DFT results

Compound; Space group; System; Functional; Remark; Result
N_O in amorphous In-Zn oxide (In:Zn = 1:5); -; n-type limit (EF at the CBM), ½N₂ and ½O₂ reservoirs, O site with pre-defect bonds to Zn of 1.93, 1.99, 2.04 and 2.07 Å; HSE06; "a learned potential made the glass; not checked against measurements, and a related check on crystals missed; one site in one model"; "formation energy at charge +1 4.97 eV; formation energy at charge -1 4.46 eV"
H₃PO₄-aided aqueous reaction of water with the SiO₂ model cluster Si(OH)₂F-OSiH₃ that breaks the Si–O bond; -; associative attack at 1 molar etchant, with 3 more water molecules included explicitly; ωB97M-V/SMD//B3LYP-D4; "this method missed its lab check; a structure keeps a stray imaginary mode"; IM3 adduct electronic energy (vs. free reactants) -20.7 kJ mol⁻¹
amorphous Si₃N₄ surface with 4.3 NH₂ nm⁻² and 4.3 NH nm⁻²; -; "reaction [C5H7O2]* + Mo(C6H6)2 → [C5H7O2]Mo(C6H6)* + C6H6 at a full inhibitor layer of acetylacetone (enol) (bound by Hacac + NH2* → C5H7O2* + NH3; 3.4 per nm²), supercell area 1.16 nm², p_gas = 10 Pa"; transition-state theory on optB88-vdW//r2SCAN+rVV10; "not checked against measurements; a structure isn't fully relaxed; from a constrained structure, not a true saddle; its edge-sharing tetrahedra may be unusually reactive; one patch of a glass that a learned potential made; the slab has a lower form; the top may be a constrained point on the way into the layer; with estimated vibrations"; "log₁₀ of the net reaction rate per surface site (s⁻¹) at 150 °C, side reactions ignored -10.4; log₁₀ of the net reaction rate per surface site (s⁻¹) at 250 °C, side reactions ignored -8.5; log₁₀ of the net reaction rate per surface site (s⁻¹) at 350 °C, side reactions ignored -7.2"
Si₃₂C₁₆O₄₈H₃₂ supercell representing OSG (SiCOH) with one CH₂ bridge per three oxygen bridges; -; one NO molecule, site: one cell's bottleneck, ring: 8 Si, 2 C, 6 O, center to nearest atom of undisturbed glass: 1.35 Å, shortest contact: O–H 2.33 Å; r2SCAN+rVV10; "not checked against measurements; the glass is a bond-switching model; the search can miss sites where the gas takes an electron or reacts; a lower site may be missing"; diffusion barrier (highest point on the lowest-barrier path through the glass, relative to the lowest-energy site) 0.63 eV
InGaZnO4; P2/m; Ag on Ga's site, with its cations ordered, net spin 0 μB at charge 0 and 1 μB at charge -1; HSE06; such energies were too low in their lab check; "vertical transition energy for radiative electron capture, initial charge state 0 0.50 eV; E_opt (vertical), electron photoionization to the conduction band from charge -1 2.37 eV; vertical emission energy for recombination of a valence band hole with the defect in charge state -1 0.65 eV; optical ionization energy (vertical) for hole detrapping from charge 0 2.52 eV"
SiO₂ glass; -; reaction Si-O + HBr → Si-Br + H-O of one molecule with one Si-O bond, for cleavage of one 1.63 Å bond selected for a low transition-state energy, where the attacked Si has 4 O neighbors and the departing O has 2 Si neighbors, with an Si–O–Si angle of 122°; PBE0-D3(BJ) on r2SCAN+rVV10 geometries; "the same calculation in r2SCAN+rVV10 missed its lab check on reaction energies; a learned potential made the glass"; net reaction energy E_rxn (reference: molecule in vacuum and empty glass matrix, negative values favorable) 0.44 eV
Ti(OH)₄(H₂O)₂ + C₂H₅NO₂ = Ti(C₂H₄NO₂)(OH)₃(H₂O) + 2 H₂O (aqueous); -; ligand, in any protonation state: acetohydroxamate; ωB97M-V/SMD//B3LYP-D4 with 12 explicit outer waters; not checked against measurements, and ωB97M-V/SMD's mean absolute error on binding constants is 1.8 log units; "log K value for the reaction at 25 °C 11.5; ΔG° of reaction at 25 °C -65.8 kJ mol⁻¹"
amorphous Al₂O₃ with 7.2 OH/nm²; -; "reaction O-H* + AlMe2(OiPr) → O-AlMe2* + iPrOH (AlMe2(OiPr) = isopropoxodimethylaluminium) at a full inhibitor layer of acetylacetone (enol) (bound by Hacac + OH* → C5H7O2* + H2O; 3.6 per nm²), supercell area 1.11 nm², p_gas = 10 Pa"; transition-state theory on r2SCAN+rVV10; "not checked against measurements; one patch of a glass that a learned potential made; the slab has a lower form; with estimated vibrations"; "log₁₀ of the net reaction rate per surface site (s⁻¹) at 150 °C, side reactions ignored -12.4; log₁₀ of the net reaction rate per surface site (s⁻¹) at 250 °C, side reactions ignored -9.1; log₁₀ of the net reaction rate per surface site (s⁻¹) at 350 °C, side reactions ignored -8.0"
Li₂PtGa; F4̄3m; monocrystalline, zero surface specularity, mean over crystallographic orientations; RPBE + a Boltzmann size-effect model; "not checked against measurements; its bulk resistivity comes from a calculation that missed its lab check"; "resistivity of a 5 nm wide square wire at 295 K 27.1 micro-ohm cm; resistivity of a 10 nm wide square wire at 295 K 18.3 micro-ohm cm; resistivity of a 20 nm wide square wire at 295 K 13.8 micro-ohm cm; resistivity of a 50 nm wide square wire at 295 K 11.3 micro-ohm cm"
gas-phase reaction e + Se(CF₃) → CF₃⁺ + Se + 2e; -; -; ωB97M-V//ωB97X-D3(BJ); not checked against measurements; minimum energy thermochemically required for the reaction at 0 K 11.59 eV
Si₃₆O₇₅H₆ model of amorphous SiO₂ with a 1:6 OH-to-Si ratio; -; one CH4 molecule; rev-vdW-DF2 on r2SCAN+rVV10 geometries; "not checked against measurements; the glass is a bond-switching model; in some cells counted from a lower form of the glass, or a lower path may be missing"; "median of ETS − E_gas for permeation over 5 cells (TS: highest point of the easiest path through the glass, gas: free-gas reference state) 0.90 eV; overall diffusion barrier along the optimal minimum-energy path (MEP) through the glass, referenced to the lowest-energy site (5-cell median) 1.24 eV"
H at the Σ5 [001] symmetric tilt grain boundary with (210) boundary plane in fcc Cu; -; interstitial, 1.17 solute atoms/nm²; r2SCAN; -; "minimum H–Cu separation 1.82 Å; Bader partial charge on the H solute -0.29 e; grain boundary expansion relative to the clean boundary, measured along the boundary normal 0.03 Å"
free pair of neutral helium and mercury atoms; -; lowest state found, referenced to the free atoms; scalar-relativistic r2SCAN; not checked against measurements; "interaction potential at an internuclear distance of 0.1 Å 9736.5 eV; interaction potential at an internuclear distance of 0.125 Å 6631.0 eV; interaction potential at an internuclear distance of 0.15 Å 4715.9 eV; interaction potential at an internuclear distance of 0.2 Å 2616.6 eV; interaction potential at an internuclear distance of 0.25 Å 1610.3 eV; interaction potential at an internuclear distance of 0.3 Å 1066.1 eV"
Ta; Im-3m; jump of one solute Nb atom into a neighboring Ta vacancy, 2.86 Å jump with fractional vector 0.5, 0.5, 0.5; RPBE + a wind-force scattering model; "the same calculation in r2SCAN missed its lab check; its sign is often wrong in transition metals"; electromigration wind-force coefficient K, Z*_wind × ρ, with j parallel to the jump vector (negative = force in the direction of electron flow) 124 micro-ohm cm
a-InGaZnO (In:Ga:Zn = 10:1:1); -; O atom (neighbours Ga at 1.83 Å (which has 4 O), In at 2.11 Å (5 O), In at 2.14 Å (6 O)), melt-quench model no. 4, without defects, 1 eV smearing, energy calibration from the experimental ZnO peak position; LAK with a full core hole on r2SCAN geometries; "such values missed their lab check; a learned potential made the glass"; "oxygen K-edge XAS onset (0.25 Mb cross-section threshold) 531.78 eV; E_centroid (O K-edge XAS, 528–548 eV) 538.30 eV; X-ray absorption peak energy Ep (O K edge, 1st of 3 peaks) 533.8 eV; E_peak (O K-edge XAS, 2nd of 3 peaks) 536.9 eV; oxygen K-edge NEXAFS peak position (3rd peak out of 3) 539.8 eV"
a-InGaZnO (In:Ga:Zn = 4:2:3); -; "Ga atom (bonded to 4 O; 3.72 Å from the defect) at an O vacancy (charge +2; the missing O was bonded to 2 In, 1 Ga and 1 Zn; nearest metals Ga at 2.0 Å, In at 2.1 Å, In at 2.5 Å, Zn at 2.6 Å and Zn at 3.2 Å)"; r2SCAN; "such values missed their lab check; a learned potential made the glass"; "⁷¹Ga quadrupole coupling constant (C_Q) 9.2 MHz; asymmetry parameter η of the electric field gradient tensor 0.75"
bare molybdenum(110) versus amorphous SiO₂, OH coverage 4.1 nm⁻²; -; "initial uptake of MoOF4 after the inhibitor acetylacetone (enol) (100 Pa; a layer with a one-molecule gap in each cell wherever it stays), under 10 Pa of precursor"; transition-state theory on r2SCAN+rVV10 (no better than guessing on published processes); "this method missed its lab check on sticking probabilities; first steps on ideal surfaces, not a film's selectivity; one patch of a glass that a learned potential made; the slab has a lower form; this approach missed its lab check on selectivity; uptake on Mo(110) may be too high"; "log10 of the Mo(110)/SiO₂ uptake rate ratio at 250 °C 0.0; log10 of the Mo(110)/SiO₂ uptake rate ratio at 400 °C 0.5; log10 of the Mo(110)/SiO₂ uptake rate ratio at 550 °C 1.1"
aluminum nitride (AlN); -; Ge_N defect, overall spin moment 3 μB when the defect charge is +2, 2 μB when it is +1; HSE06; -; "double donor level (2+/+) above Ev 1.78 eV; double donor level (2+/+) below Ec 3.82 eV"
amorphous In-Ga-Zn oxide (In:Ga:Zn = 2:2:1); -; "Ga atom (neighbours O at 1.82, 1.83, 1.85 and 1.96 Å; nearest metal Zn at 2.89 Å; 2.39 Å from the defect) at interstitial H (charge +1; as a hydroxyl; nearest metals Ga at 2.4 Å, Ga at 2.4 Å, In at 2.9 Å, In at 3.1 Å and Ga at 3.1 Å)"; r2SCAN; "such values missed their lab check; a learned potential made the glass"; "⁷¹Ga quadrupole coupling constant (C_Q) 26.3 MHz; asymmetry parameter η of the electric field gradient tensor 0.34"
the gas-phase ion-pair formation e⁻ + SiHFClI → SiHClI⁺ + F⁻ + e⁻; -; -; CCSD(T)//ωB97X-D3(BJ); not checked against measurements; minimum energy thermochemically required for the reaction at 0 K 10.70 eV
the gas-phase dissociation SiOClBr⁻ → SiOCl + Br⁻; -; -; ωB97M-V//ωB97X-D3(BJ); not checked against measurements; dissociation energy at 0 K 2.17 eV
aqueous cleavage of the Si-O bond of Si(CH3)2(CH2OC(O)(C(CH3)(=CH2)))-OCH3 by acid hydrolysis with H3O⁺; -; associative attack at 1 molar etchant, with 3 more water molecules included explicitly; B3LYP-D4/C-PCM; this method missed its lab check; ΔG(lower → upper point) at T = 25 °C using the barrier-determining pair from ωB97M-V 67.4 kJ mol⁻¹
gaseous ZnC7H16O in the saturated vapor over solid Zn4(OCH2tBu)4(Et)4; -; crystal of discrete molecules packed in P42/n, 2 f.u. in the primitive cell; r2SCAN-D4//rev-vdW-DF2; "the same calculation in rev-vdW-DF2 missed its lab check on differences between like compounds; melting and decomposition are ignored; this method overstates metal-organics' vapor pressures, on average over tenfold; a very soft mode may overstate the entropy and pressure"; vapor mole fraction yi at P_sat = 1 Torr 0.010
a free-standing (111) film of 5 cation layers cut from polar orthorhombic (Pca21) Hf0.5Zr0.5O2; -; polar axis c, Hf and Zr in alternate planes, with 1 × (Cl⁻ added on the positive face and H⁺ added on the negative face) per 45 Å² cell; r2SCAN+rVV10; "not checked against measurements; sensitive to the arrangement of H; the k-mesh can miss a band edge"; "electron affinity (EA) based on the bulk conduction band edge, on the face with positive polarisation charge 3.32 eV; Eea relative to the bulk conduction-band edge (negatively polarised face) 1.89 eV"
gas-phase reaction Hf(OMe)4 + H2O → Hf(OH)(OMe)3 + MeOH; -; -; transition-state theory on ωB97M-V//PBE0-D3(BJ); "not checked against measurements; the saddle lies below the separated products; the reactants first form a complex; the barrier from the reactants' complex may be much higher"; "log10 of the pseudo-first-order rate coefficient (s⁻¹) at 200 °C under 100 Pa of the co-reactant 3.8; log10 of the pseudo-first-order rate coefficient (s⁻¹) at 300 °C under 100 Pa of the co-reactant 3.7; log10 of the pseudo-first-order rate coefficient (s⁻¹) at 400 °C under 100 Pa of the co-reactant 3.7"
B20 cobalt monosilicide; P2₁3; Sb_Si defect; PBEsol; "a doubtful electronic state; not checked against measurements"; "relaxation volume ΔV_rel 9.4 Å³; biaxial strain coefficient of the formation energy, (001) plane, tensile strain positive -173 meV/%; slope of defect formation energy vs. axial tensile strain, uniaxial stress in the [100] direction -62 meV/%"
BuSH adsorbed on bare CoSi2(111), ending in a Si-Co-Si trilayer; -; molecularly adsorbed at 0.91 per nm²; rev-vdW-DF2; -; min. d(S–Co), adsorbate S to surface Co 2.27 Å
gas-phase dissociation Rh(iPr-amd)(CO)2⁻ → Rh(CO)2 + iPr-amd⁻; -; iPr-amd: N,N'-diisopropylacetamidinato; ωB97M-V//ωB97X-D3(BJ); not checked against measurements; dissociation energy at 0 K 2.36 eV
gaseous CoCl2(OH); -; name: dichloro(hydroxo)cobalt; r2SCAN-D4//ωB97X-D3(BJ); "not checked against measurements; not a one-electron transition, so may not be a spectrum's first strong band"; negative-ion vertical detachment energy 3.65 eV
Rh SIA migration along the Σ5(310)[001] STGB in RhAl (CsCl prototype); -; -; PBEsol; "not checked against measurements; a path might leave an antisite behind; may depend on the cell's width"; "energy barrier to migration along [13̄0] 4.08 eV; lowest-direction migration energy relative to bulk 1.42 eV; migration barrier in the easiest direction minus the bulk's, plus the segregation energy -5.06 eV"
ruthenium (Ru); P6₃/mmc; freestanding 0.7-nm-thick (101̄0)-oriented thin film, 6 atomic planes, Ru termination top and bottom with bulk-truncated d12 = 0.78 Å, ordered N adsorption on the top side, coverage 8.7 atoms/nm², 300 K, I ∥ [12̄10]; PBEsol on rescaled r2SCAN geometries; "not checked against measurements; functionals differ widely on its moments"; "G_ball/W (ΔEF = -0.2 eV) 9.60 G₀/nm; G_ball/W (ΔEF = -0.1 eV) 10.9 G₀/nm; G_ball/W (ΔEF = +0.1 eV) 11.8 G₀/nm; G_ball/W (ΔEF = +0.2 eV) 11.9 G₀/nm"
amorphous In-Zn oxide (In:Zn = 1:3); -; "O atom (bonded to 2 In and 2 Zn; 2.84 Å from the defect) at an O vacancy holding one H (charge +1; as H on metal; the missing O was bonded to 4 Zn; nearest metals Zn at 1.7 Å, Zn at 2.0 Å, Zn at 2.4 Å, Zn at 2.6 Å and Zn at 3.4 Å)"; LAK on r2SCAN geometries; "such values missed their lab check; a learned potential made the glass; includes a lasting rearrangement of the glass"; ¹⁷O quadrupole coupling constant (C_Q) -2.67 MHz